DFT results

Within r²SCAN, a (1 0 1)-oriented surface of Ti-Cr compound Ti2Cr (I4/mmm, no. 139) (11.6 Å thick film) is found to have an average nearest-neighbor distance of 2.472 Å, a film thickness (nucleus to nucleus) of 10.54 Å and a min. internuclear distance of 2.400 Å. Within MACE-MPA-0 (machine-learned potential), a neutral silicon monovacancy (V_Si) in MnSe4SiTl2 (I-42m, no. 121) (32-atom supercell, elemental reference states) (remark: not the ground state) is found to have a formation enthalpy of 2.66 eV. A niobium dopant on a scandium site (Nb_Sc) in ScCo4Sb2 (scandium cobalt antimonide) (P4_2/mnm, no. 136) (1/4 substitution) was studied in r²SCAN, where its unit-cell edge length a equals 7.225 Å, its lattice constant c equals 4.149 Å, its ⟨dNN⟩ (dopant site, 18-fold coordination) equals 3.176 Å and its lattice volume change on a per-atom basis equals -1.146 %. Within HSE06, a lithium dopant on a nickel site (Li_Ni) in Fe2NiB2 (iron nickel boride) (P4/mbm, no. 127) (1/8 substitution) is found to have an electronic DOS in a window of about ±0.4 eV centered on the Fermi energy of 0.231 states/eV per atom, a spin polarization near the Fermi level of -18.47 %, a net spin magnetisation per cell of 42.34 μ_B and a largest single-site spin moment (m_max) of 2.628 μ_B. RuPt4NiGe4 (ruthenium platinum nickel germanide) (Amm2, no. 38) was studied in r²SCAN, where its unit-cell edge length a equals 7.400 Å, its lattice parameter b equals 3.399 Å and its lattice constant c equals 12.28 Å. Within rVV10, the Hf-Fe compound HfFe5 (F-43m, no. 216) (remark: doubtful: it includes the strain energy of another functional's geometry) is found to have a ΔHf of -0.16 eV per atom. Within HISS, a slab cut parallel to the (100) plane of W-Rh-Co compound WRh2Co (~8 Å thick ({0001} of the parent hexagonal lattice)) is found to have a computed VBM–CBM gap of 0.00 eV. Within PBEsol, Cr substituting for Mn in MnCu2Ga (Fm-3m) (1 in 8) is found to have an electronic DOS in a window of about ±0.4 eV centered on the Fermi energy of 0.373 states/eV per atom, a spin polarization near the Fermi level of -3.91 %, a net spin magnetisation per cell of 27.52 μ_B and a largest single-site spin moment (m_max) of 3.421 μ_B.